Calculated properties

According to HSE, the (101) surface plane of KGaPo2 [I4/mcm] (8.2-Å-thick slab) has a theoretical VBM–CBM gap of 1.70 eV.
According to DFT-LDA, a (001) slab of ScAs (thickness ≈ 14 Å, Y substituted for the outermost Sc) has a theoretical VBM–CBM gap of 0.00 eV.
According to HSE, the (11-20) surface of Co2NiAl4 [R3m] (6.8 Å film) has a theoretical VBM–CBM gap of 0.00 eV.
According to vdW-DF3-opt1, the (11-20) surface plane of La3N2S [P-3m1] (9.5-Å-thick slab) has a theoretical VBM–CBM gap of 0.00 eV.